{"compound": "Ta2Co2NiSi", "space_group": "Cmcm", "method": "r2SCAN", "largest atomic magnetic moment [μB]": 0.19, "net magnetization [T]": 0.12, "modulus of the electron spin polarization P(EF) [%]": 11, "lowest energy among non-FM spin configurations, referenced to FM [meV per magnetic atom]": 1}